Simulation summary

AcWN₃ (No. 161) by DFT-r2SCAN => magnetization M 0.0 μB per atom
KNbO₂F (No. 123) by r2SCAN+rVV10 => magnetization M 0.0 μB per atom
Li₃MgZrN₃ (No. 160) by DFT-r2SCAN => magnetization M 0.0 μB per atom
CsAgTa₂O₆ (No. 160) by DFT-r2SCAN => magnetization M 0.0 μB per atom
Cs₄CdP₂ (No. 12) by r2SCAN+rVV10 => magnetization M 0.0 μB per atom
Pb2Ta3S6 (R3m) by vdW-DF-cx => magnetization M 0.0 μB per atom
Ca₃Ni₂Se₂ (No. 166) by DFT-r2SCAN => magnetization M 0.0 μB per atom
Na3SbS4 (I-43m) by r2SCAN+rVV10 => magnetization M 0.0 μB per atom
Ra3SnSe3S (Cmc21) by r2SCAN+rVV10 => magnetization M 0.0 μB per atom
CsNaRhH5 (Ama2) by DFT-r2SCAN => magnetization M 0.0 μB per atom
LiTaWO6 (R3) by DFT-r2SCAN => magnetization M 0.0 μB per atom
RbSn₂(PO₄)₃ (No. 167) by DFT-r2SCAN => magnetization M 0.0 μB per atom
Sc₃Zr₃ReTe₂ (No. 189) by DFT-r2SCAN (remark: the magnetic order is undecided) => magnetization M 0.1 μB per atom
BaHfS₃ (barium hafnium sulfide) (No. 194) by DFT-r2SCAN => magnetization M 0.0 μB per atom
NaCo(CO₃)₂ (No. 167) by DFT-r2SCAN => magnetization M 0.0 μB per atom
Li6B2H (P-6m2) by DFT-PBE => magnetization M 0.0 μB per atom